We ran r2SCAN on the (110) facet of EuO2Sr (P4/mmm) (10.3 Å thin film) and found that its net moment is 1.75 μB per atom.